1. CaSn4 (Cmmm): r2SCAN integrated solar absorptance A_sol of an optically flat surface 17 %, plasmonic figure of merit −ε′/ε″ at 532 nm 1.57, spectral reflectance at 532 nm 81 %, luminous transmittance in daylight (10 nm film) 17 %, difference in reflectivity between polarization directions at a wavelength of 532 nm 2 points, plasma frequency anisotropy ω_p,mid/ω_p,max along the principal axes 0.99
2. BaBi2Sb (P4/mmm): r2SCAN integrated solar absorptance A_sol of an optically flat surface 24 %, plasmonic figure of merit −ε′/ε″ at 633 nm 1.32, spectral reflectance at 633 nm 77 %, luminous transmittance in daylight (10 nm film) 30 %, difference in reflectivity between polarization directions at a wavelength of 633 nm 4 points
3. ThOs2SiC (Cmcm): r2SCAN integrated solar absorptance A_sol of an optically flat surface 48 %, plasmonic figure of merit −ε′/ε″ at 450 nm 0.00, spectral reflectance at 450 nm 45 %, difference in reflectivity between polarization directions at a wavelength of 450 nm 12 points
4. BaIr2P2 (I4/mmm): r2SCAN integrated solar absorptance A_sol of an optically flat surface 56 %, plasmonic figure of merit −ε′/ε″ at 633 nm 0.00, spectral reflectance at 633 nm 38 %, luminous transmittance in daylight (10 nm film) 40 %, difference in reflectivity between polarization directions at a wavelength of 633 nm 2 points
5. Fe2P-type Pt2Ge (P-62m): r2SCAN integrated solar absorptance A_sol of an optically flat surface 44 %, plasmonic figure of merit −ε′/ε″ at 633 nm 0.00, spectral reflectance at 633 nm 59 %, luminous transmittance in daylight (10 nm film) 16 %, difference in reflectivity between polarization directions at a wavelength of 633 nm 8 points
6. Li3Pt2Bi2 (P-4m2): r2SCAN+rVV10 integrated solar absorptance A_sol of an optically flat surface 36 %, plasma frequency anisotropy ω_p,mid/ω_p,max along the principal axes 1
7. CaCu2P2 (I4/mmm): r2SCAN integrated solar absorptance A_sol of an optically flat surface 58 %, plasmonic figure of merit −ε′/ε″ at 633 nm 0.00, spectral reflectance at 633 nm 44 %, VLT of a 10 nm film 32 %
8. Nb2In7C (P-3m1): r2SCAN integrated solar absorptance A_sol of an optically flat surface 20 %, plasmonic figure of merit −ε′/ε″ at 633 nm 1.18, spectral reflectance at 633 nm 81 %, luminous transmittance in daylight (10 nm film) 13 %, difference in reflectivity between polarization directions at a wavelength of 633 nm 15 points, ⟨ε_2^inter⟩ (λ = 800–2500 nm) 98.6
9. TiBF (Cmcm): r2SCAN+rVV10 integrated solar absorptance A_sol of an optically flat surface 54 %, plasmonic figure of merit −ε′/ε″ at 633 nm 0.00, spectral reflectance at 633 nm 48 %, difference in reflectivity between polarization directions at a wavelength of 633 nm 27 points
10. LiSn (Pm-3m): r2SCAN integrated solar absorptance A_sol of an optically flat surface 9 %, plasmonic figure of merit −ε′/ε″ at 800 nm 4.45, spectral reflectance at 800 nm 94 %, luminous transmittance in daylight (10 nm film) 35 %, difference in reflectivity between polarization directions at a wavelength of 800 nm 0 points, plasma frequency anisotropy ω_p,mid/ω_p,max along the principal axes 1
11. CaAu6Ge2 (P4/mmm): r2SCAN integrated solar absorptance A_sol of an optically flat surface 35 %, plasmonic figure of merit −ε′/ε″ at 633 nm 0.37, spectral reflectance at 633 nm 63 %, luminous transmittance in daylight (10 nm film) 26 %, difference in reflectivity between polarization directions at a wavelength of 633 nm 15 points, plasma frequency anisotropy ω_p,mid/ω_p,max along the principal axes 1
12. Li2PtGe (F-43m): r2SCAN integrated solar absorptance A_sol of an optically flat surface 22 %, plasmonic figure of merit −ε′/ε″ at 633 nm 3.87, spectral reflectance at 633 nm 88 %, luminous transmittance in daylight (10 nm film) 63 %, difference in reflectivity between polarization directions at a wavelength of 633 nm 0 points, plasma frequency anisotropy ω_p,mid/ω_p,max along the principal axes 1
13. MgCuAl2 (Cmcm): r2SCAN integrated solar absorptance A_sol of an optically flat surface 31 %, plasmonic figure of merit −ε′/ε″ at 300 nm 1.80, spectral reflectance at 300 nm 76 %, luminous transmittance in daylight (10 nm film) 13 %, difference in reflectivity between polarization directions at a wavelength of 300 nm 6 points, plasma frequency anisotropy ω_p,mid/ω_p,max along the principal axes 0.98
14. MgCuAl (Pnma): r2SCAN+rVV10 integrated solar absorptance A_sol of an optically flat surface 25 %, plasmonic figure of merit −ε′/ε″ at 633 nm 0.48, spectral reflectance at 633 nm 67 %, luminous transmittance in daylight (10 nm film) 15 %, difference in reflectivity between polarization directions at a wavelength of 633 nm 12 points, ⟨ε_2^inter⟩ (λ = 800–2500 nm) 57.0
15. LiMg3Ge (P4/nmm): r2SCAN integrated solar absorptance A_sol of an optically flat surface 44 %, plasmonic figure of merit −ε′/ε″ at 250 nm 1.70, spectral reflectance at 250 nm 70 %, luminous transmittance in daylight (10 nm film) 16 %
16. β-TiPt: r2SCAN integrated solar absorptance A_sol of an optically flat surface 37 %, plasmonic figure of merit −ε′/ε″ at 633 nm 0.58, spectral reflectance at 633 nm 48 %, luminous transmittance in daylight (10 nm film) 54 %